formula	symmetry	functional	result
Mg21Ta10N30	Cm	GGA-PBEsol	shear modulus 111 GPa; Young's modulus 277 GPa
LaBC7	Cmcm	r²SCAN	net magnetic moment 0.00 μB/atom